Simulation summary

Rh(CH2CHCCH2)(ads) → Rh(ads) + CH2CHCCH2(ads) on Rh(211) by rev-vdW-DF2 -> Rh-C distance in the transition state (breaking bond) 2.63 Å, magnitude of the transition state's imaginary frequency (rigid slab) 82 cm-1, net Bader charge on the adsorbate in the transition state -0.34 e, zero-point correction to the forward barrier -0.04 eV
gas-phase dissociative ionization e⁻ + Mo(iPrCp)2H → Mo(iPrCp)H + iPrCp⁺ (rearranged) + 2 e⁻ by ωB97M-V//ωB97X-D3(BJ) (remark: not checked against measurements; a ground state's spin is unsure) -> thermochemical threshold energy at 0 K 12.06 eV
[In(H2O)6]^3+ + C7H5N2^- <=> [In(C7H6N2)(OH)(H2O)4]^2+ + H2O (aqueous), ligand, in any protonation state: benzimidazole by ωB97M-V/C-PCM//B3LYP-D4 with no outer waters (remark: the same calculation in ωB97M-V/SMD missed its lab check) -> log10 of the binding constant at 25 °C 30.6
clean (110) facet of Mo, reaction Mo(NtBu)2(NMe2)2 → Mo(NtBu)2(NMe2)* + NMe2* (Mo(NtBu)2(NMe2)2 = bis(tert-butylimido)bis(dimethylamido)molybdenum) at a full inhibitor layer of acetylacetone (enol) (bound by Hacac → C5H7O2* + ½ H2; 3.3 per nm²), less one molecule per cell,, 1.54 nm² cell by r2SCAN+rVV10 (remark: not checked against measurements; a product has no bond to the surface, and might desorb) -> reaction energy (from the separated reactants to the adsorbed products) -0.58 eV